Simulation summary

* Si nitride Si-N bond cleavage by OH⁻ (SiF$_3$-N(SiH$_3$)$_2$ cluster, aqueous phase), 6 further explicit waters, etchant at 1 mol/L, associative path: ωB97M-V/C-PCM//B3LYP-D4 (remark: this method missed its lab check; no saddle was found, so a constrained structure stands in for it) ΔG‡(TS1) relative to separated reactants (Si–O formation + 2 H transfers, 25 °C) 33.6 kJ/mol
* F⁻ attack on the germanium model cluster GeH$_2$(GeH$_3$)-GeH$_3$ with Ge–Ge bond rupture in aqueous solution, 6 further explicit waters, etchant at 1 mol/L, direct path with no adduct: PBE0-D3(BJ)/SMD//B3LYP-D4 (remark: this method missed its lab check; no saddle was found, so a constrained structure stands in for it; in ωB97M-V/SMD it lies below a neighboring minimum, so is no barrier from that side) TS1 Gibbs energy minus the sum of the isolated reactant Gibbs energies (Ge-F formation, Ge-Ge scission, T = 25 °C) 135.1 kJ/mol
* aqueous-phase scission of the tungsten–oxygen bond in WO$_2$(OH)-OWO$_2$OH (a molecular model for WO$_3$) by H$_3$PO$_4$, 4 further explicit waters, etchant at 1 mol/L, a path on which the metal first binds the new group: ωB97M-V/C-PCM//B3LYP-D4 (remark: this method missed its lab check; the vibrations don't confirm a saddle; includes the metal's uptake of water; the metal may hold too few waters; forms with a further bridge, which can be much lower, were left out) relative Gibbs energy of TS1 (W-O formation, 25 °C, separated reactants taken as zero) -52.2 kJ/mol
* HF/H$_3$O⁺ cleavage of the Si–H bond of the silicon model cluster Si(SiH$_3$)F$_2$–H in water, 3 further explicit waters, etchant at 1 mol/L, its parts already together, associative path: ωB97M-V/SMD//B3LYP-D4 (remark: this method missed its lab check; in ωB97M-V/SMD it lies below a neighboring minimum, so is no barrier from that side) G(TS1) − G(separated reactants) for Si–F bond formation with H transfer at 25 °C 33.9 kJ/mol
* Si–O bond cleavage in Si(OSiH$_3$)F$_2$-OSiH$_3$ (a cluster model of SiO$_2$) by OH⁻ in aqueous solution, 2 further explicit waters, etchant at 1 mol/L, associative path: LC-ωPBE-D3(BJ)/SMD//B3LYP-D4 (remark: this method missed its lab check) G(TS1) − G(separated reactants) for Si–O bond formation with H transfer at 25 °C 29.8 kJ/mol, Gibbs free energy of the intermediate (adduct) relative to the separated reactants at 25 °C -58.4 kJ/mol, ΔG‡(TS2) with respect to the separated reactants for Si–O bond scission at 25 °C 4.4 kJ/mol, ΔG(separated reactants → product complex) at 25 °C -53.1 kJ/mol
* the aqueous cleavage of the Si-O bond of Si(OH)3-OH by acid hydrolysis with H3O⁺, 1 further explicit water, etchant at 1 mol/L, associative path: r2SCAN-D4/SMD//B3LYP-D4 (remark: this method missed its lab check; in ωB97M-V/SMD it lies below a neighboring minimum, so is no barrier from that side; with so few waters the separated reactants lie too high, so the etchant seems too reactive) G(TS1) − G(separated reactants) for Si–O bond formation with H transfer at 25 °C 58.7 kJ/mol, ΔG‡ of the second TS (Si–O scission with H transfer, 25 °C) measured from the separated reactants 58.2 kJ/mol
* H$_3$PO$_4$-assisted hydrolysis of the Si–H bond in Si(OH)$_3$-H in aqueous solution, 3 further explicit waters, etchant at 1 mol/L, associative path: ωB97M-V/SMD//B3LYP-D4 (remark: this method missed its lab check; in ωB97M-V/SMD it lies below a neighboring minimum, so is no barrier from that side) relative Gibbs energy of TS1 (Si-O formation, 25 °C, separated reactants taken as zero) 57.6 kJ/mol
* Si-N bond-breaking reaction in wet etching of silicon nitride by aqueous F⁻ (cluster model SiF$_3$-N(SiH$_3$)$_2$), 6 further explicit waters, etchant at 1 mol/L, associative path: r2SCAN-D4/SMD//B3LYP-D4 (remark: this method missed its lab check; no saddle was found, so a constrained structure stands in for it) relative Gibbs energy of TS1 (Si-F formation, 25 °C, separated reactants taken as zero) 19.0 kJ/mol
* Si-Ge bond oxidation by H$_2$O$_2$ + HCl in water (SiGe, cluster model Si(GeH$_3$)$_2$(OH)-GeH$_3$), 3 further explicit waters, etchant at 1 mol/L, its parts already together, multistep oxidation: ωB97M-V/SMD//B3LYP-D4 (remark: this method missed its lab check; in ωB97M-V/SMD it lies below a neighboring minimum, so is no barrier from that side) G(TS1) − G(separated reactants) for Si–O bond formation with H transfer at 25 °C 48.7 kJ/mol
* the aqueous cleavage of the Si-N bond of SiF3-NHSiH3 (a cluster model of silicon nitride) by H3PO4, 2 further explicit waters, etchant at 1 mol/L, associative path: ωB97M-V/SMD//B3LYP-D4 (remark: this method missed its lab check; in ωB97M-V/SMD it lies below a neighboring minimum, so is no barrier from that side) relative Gibbs energy of TS1 (Si-O formation, 25 °C, separated reactants taken as zero) 28.1 kJ/mol
* aqueous oxidation of the Si-As bond of SiH2(OH)-AsH2 (a cluster model of arsenic-doped silicon) by H2O2 with HCl, 3 further explicit waters, etchant at 1 mol/L, its parts already together, multistep oxidation: r2SCAN-D4/SMD//B3LYP-D4 (remark: this method missed its lab check; no saddle was found, so a constrained structure stands in for it) relative Gibbs energy of TS1 (Si-O formation, 25 °C, separated reactants taken as zero) 52.5 kJ/mol
* aqueous-phase acidic Si–F hydrolysis with H$_3$O⁺ in a Si(SiH$_3$)$_3$–F cluster representing silicon after halogen etching, 4 further explicit waters, etchant at 1 mol/L, associative path: ωB97M-V/C-PCM//B3LYP-D4 (remark: this method missed its lab check; no saddle was found, so a constrained structure stands in for it; probably too high, as the hydronium must stay beside the bond) relative Gibbs energy of TS1 (Si-O formation, 25 °C, separated reactants taken as zero) 87.8 kJ/mol
* the aqueous cleavage of the Si-H bond of SiH(SiH3)2-H (a cluster model of silicon) by F⁻, no further explicit waters, etchant at 1 mol/L, associative path: ωB97M-V/SMD//B3LYP-D4 (remark: this method missed its lab check; no saddle was found, so a constrained structure stands in for it; with so few waters the separated reactants lie too high, so the etchant seems too reactive) relative Gibbs energy of TS1 (Si-F formation, 25 °C, separated reactants taken as zero) 0.4 kJ/mol
* attack by H$_2$O$_2$, with retention of its O–O bond, that ruptures the Sc–O bond of a ScCl$_2$(H$_2$O)-OSc(OH)$_2$(H$_2$O) cluster representing Sc$_2$O$_3$ in aqueous medium, 3 further explicit waters, etchant at 1 mol/L, a path on which the metal first binds the new group: PBE0-D3(BJ)/SMD//B3LYP-D4 (remark: this method missed its lab check; in ωB97M-V/SMD it lies below a neighboring minimum, so is no barrier from that side; includes the metal's uptake of water; the metal may hold too few waters; forms with a further bridge, which can be much lower, were left out) relative Gibbs energy of TS1 (Sc-O formation, 25 °C, separated reactants taken as zero) -59.9 kJ/mol, free energy of the hydrogen-transfer transition state TS2 with respect to the isolated reactants at 25 °C -83.2 kJ/mol
* Ge-Ge scission by NH$_2$O⁻(aq) (Ge model cluster: GeH(GeH$_3$)(OH)-GeH$_3$), 3 further explicit waters, etchant at 1 mol/L, associative path: PBE0-D3(BJ)/SMD//B3LYP-D4 (remark: this method missed its lab check; no saddle was found, so a constrained structure stands in for it) relative Gibbs energy of TS1 (Ge-O formation, 25 °C, separated reactants taken as zero) 23.5 kJ/mol
* the aqueous oxidation of the Ge-Ge bond of Ge(GeH3)2(OH)-GeH3 (a cluster model of germanium) by H2O2 with NH3, 3 further explicit waters, etchant at 1 mol/L, its parts already together, multistep oxidation: LC-ωPBE-D3(BJ)/SMD//B3LYP-D4 (remark: this method missed its lab check; in ωB97M-V/SMD it lies below a neighboring minimum, so is no barrier from that side) G(TS1) − G(separated reactants) for Ge–O bond formation with H transfer at 25 °C 32.8 kJ/mol